crystal  symmetry  case  observed  method  remark  result
orthorhombic Fe2 Ir7 Ni2 Os1  Cmm2, no. 35  -  -  PET-OMat-S (machine-learned potential)  -  shear modulus (Hill average) 138.8 GPa; Young's modulus (Hill average) 353.8 GPa; Poisson's ratio (Hill average) 0.274; longitudinal speed of sound in a polycrystal 4.976 km/s; transverse speed of sound in a polycrystal 2.775 km/s; elastic Debye temperature 385.9 K
ZrMoCN  P3m1  -  -  DFT-PBEsol  -  density of states within about 0.2 eV of the Fermi level 0.404 states/eV per atom
monoclinic Cd1 O7 Si2 Zr1  C2, no. 5  -  -  optB86b-vdW  -  onset of strong absorption (10 per μm) 4.812 eV; reflectance at 589 nm 10.29 %; refractive index at 589 nm 1.944; extinction coefficient at 589 nm 0.000; refractive index at 193 nm 1.907; extinction coefficient at 193 nm 0.662
trigonal S  P3221, no. 154  -  -  GW (G₀W₀@r2SCAN)  -  computed smallest direct gap 4.202 eV
monoclinic As2 Bi3 Sb1 Y6  C2/m, no. 12  -  -  vdW-DF2  -  computed band gap 0.00 eV
C2CuN2Se2  C2/m  -  -  r2SCAN+D3(BJ)  -  mean distance from the Cu site to its 4 nearest neighbours 2.453 Å
cubic Al2 Ir1  Fm-3m, no. 225  -  -  SCAN  -  volume 16.4 Å³ per atom
tetragonal Ge7 Pb1  P-4m2, no. 115  -  -  DFT-PBEsol  -  volume 24.9 Å³ per atom
cubic Ag1 Al4 Co3  Im-3m, no. 229  -  -  EAM (force field)  -  volume 14.2 Å³ per atom
triclinic As1 Bi1 O5 Zn1  P-1, no. 2  lattice fixed to that of MnBiAsO5  -  DFT-PBEsol  -  computed smallest direct gap 3.228 eV
cubic Kr  Fm-3m, no. 225  -  Kr (solid, Fm-3m): band gap 11.61 eV  r2SCAN+D4  -  computed band gap 8.07 eV
monoclinic Ag3 Pd4 Sn2  C2/m, no. 12  -  -  PET-OMat-S (machine-learned potential)  without LO-TO splitting  highest zone-center phonon frequency 172 cm⁻¹
tetragonal Cd1 Ga1 O1 Y2  P4/mmm, no. 123  -  -  DFT-PBEsol  -  density of states within about 0.2 eV of the Fermi level 0.454 states/eV per atom; shear modulus (Hill average) 45.97 GPa; Young's modulus (Hill average) 116.6 GPa; elastic constant C11 189.4 GPa; elastic constant C12 44.77 GPa; elastic constant C13 41.32 GPa
tetragonal B3 Ga2 N3 P2  I-4m2, no. 119  -  -  DFT-PBEsol  -  density of states within about 0.2 eV of the Fermi level 0.260 states/eV per atom
Ba2PdSe  R-3m  -  -  DFT (LDA)  -  volume 32.9 Å³ per atom
rhombohedral Al1 Nb2 Ru4 Ti1  R-3m, no. 166  -2% (0001) biaxial strain  -  SevenNet-0 (machine-learned potential)  -  energy relative to the unstrained cell 7.680 meV/atom; mean in-plane stress, positive in tension -4.166 GPa
LiAlSe2  I-42d  -  -  DFT-r2SCAN  doubtful: it includes the strain energy of another functional's geometry  formation energy -1.26 eV per atom
RuNi3Pt2  P3m1  -  -  BLYP  -  density of states within about 0.2 eV of the Fermi level 1.508 states/eV per atom; spin polarisation near the Fermi level -42.92 %; largest spin moment on one atom 0.715 μB
monoclinic O2 Se1  P21, no. 4  -  -  GW (G₀W₀@HSE06)  -  computed band gap 5.26 eV
MnF2  P4/nbm  -  MnF2 (P42/mnm): density 3.98 g/cm³ (given as specific gravity)  DFT-PBEsol  -  lattice constant a 5.174 Å; lattice constant c 5.168 Å; density 4.462 g/cm³; mean distance to the nearest neighbour 2.093 Å
NaScSn2O6  R3  -  -  SevenNet-l3i5+D3(BJ) (machine-learned potential)  -  bulk modulus 141 GPa
hexagonal Ni5 Zn1  P6/mmm, no. 191  -  -  DFT (LDA)  -  net magnetic moment 0.02 μB per atom
tetragonal Ag1 Hf1  P4/nmm, no. 129  -  -  DFT-PBEsol  -  elastic constant C13 112.0 GPa; elastic constant C33 169.1 GPa; elastic constant C44 85.50 GPa; Poisson's ratio (Hill average) 0.309; longitudinal speed of sound in a polycrystal 4.079 km/s; transverse speed of sound in a polycrystal 2.145 km/s
tetragonal Co1 Pt2 Sc3  P4/mmm, no. 123  external pressure of 4 GPa  -  PBEsol+DMFT  -  largest lasting moment of a d shell in the paramagnet 0.447 μB; largest instantaneous moment of a d shell 1.496 μB; mass enhancement of the quasiparticles 1.435